| formula | system | theory | remark | result |
|---|---|---|---|---|
| clean Si₀.₅Ge₀.₅(001)-(2×1) with ain-plane = a_Si (ε = −2.0%) | reaction Si2H6(g) → Si2H5* + H* (dissociative adsorption) at the two atoms of one dimer (bare Ge and bare Ge), in-plane supercell area 2.36 nm² | transition-state theory on HSE06-D3(BJ)//r2SCAN+rVV10 | r2SCAN+rVV10 missed its lab check on barriers; one random arrangement of the alloy | base-10 logarithm of the per-site rate (s⁻¹, per free site) of barrier crossing from the gas at 1 Torr and 400 °C 2.4; base-10 logarithm of the per-site rate (s⁻¹, per free site) of barrier crossing from the gas at 1 Torr and 600 °C 2.1; base-10 logarithm of the per-site rate (s⁻¹, per free site) of barrier crossing from the gas at 1 Torr and 800 °C 2.0; base-10 logarithm of the per-site rate (s⁻¹, per free site) of barrier crossing from the gas at 1 Torr and 1000 °C 2.0; log10 of the rate constant in s⁻¹ from the adsorbed state at 400 °C 7.3; log10 of the rate constant in s⁻¹ from the adsorbed state at 600 °C 8.3 |
| slab of Si(111) whose top-layer atoms are each capped with one H | etch step (*Si)SiHF2 + HCl(g) → *SiH + SiHClF2(g) (HCl breaking the last Si-Si back bond), A_cell = 1.15 nm² | transition-state theory on rev-vdW-DF2//r2SCAN+rVV10 | r2SCAN+rVV10 missed its lab check on barriers | log10 reaction rate (s⁻¹ per free site, from gas, 1 Torr, 25 °C) -16.4; log10 reaction rate (s⁻¹ per free site, from gas, 1 Torr, 250 °C) -8.4; log10 reaction rate (s⁻¹ per free site, from gas, 1 Torr, 600 °C) -4.1; log10 of the rate constant in s⁻¹ for reaction from the adsorbed state at 25 °C -10.0; log10 of the rate constant in s⁻¹ for reaction from the adsorbed state at 250 °C -1.0 |
| SiO₂(101) surface (α-cristobalite) bearing 4.9 OH/nm² as single silanols | reaction O-SiH3* + O3 → O-SiH2(OOOH)* (oxidant's insertion; following O-H* + SiH3(NiPr2) → O-SiH3* + HNiPr2; the grafted Si is bonded to one O of the surface), in-plane supercell area 1.63 nm² | transition-state theory on ωB97M-V//r2SCAN+rVV10 | not checked against measurements; one determinant describes ozone poorly | base-10 logarithm of the per-site rate (s⁻¹, per free site) of barrier crossing from the gas at 1 Torr and 100 °C -2.4; base-10 logarithm of the per-site rate (s⁻¹, per free site) of barrier crossing from the gas at 1 Torr and 200 °C -1.4; base-10 logarithm of the per-site rate (s⁻¹, per free site) of barrier crossing from the gas at 1 Torr and 300 °C -0.7; base-10 logarithm of the per-site rate (s⁻¹, per free site) of barrier crossing from the gas at 1 Torr and 400 °C -0.2; log10 of the rate constant in s⁻¹ from the adsorbed state at 100 °C 4.7; log10 of the rate constant in s⁻¹ from the adsorbed state at 200 °C 6.3 |
| clean Ge(100)-p(2×2) with buckled dimers | etch step CH3F(g) → CH3 (on 1 Ge) + F (on 1 Ge) (CH3F breaking its C-F bond), 1.28 nm² slab cell | transition-state theory on rev-vdW-DF2//r2SCAN+rVV10 | not checked against measurements | log10 of the rate per empty site in s⁻¹ for gas-phase reactant at 1 Torr crossing the barrier at 25 °C -1.6; log10 of the rate per empty site in s⁻¹ for gas-phase reactant at 1 Torr crossing the barrier at 250 °C -0.1; log10 of the rate per empty site in s⁻¹ for gas-phase reactant at 1 Torr crossing the barrier at 600 °C 1.0; log10 of the rate constant (s⁻¹) from the adsorbed state at 25 °C 4.3; log10 of the rate constant (s⁻¹) from the adsorbed state at 250 °C 7.6; log10 of the rate constant (s⁻¹) from the adsorbed state at 600 °C 9.4 |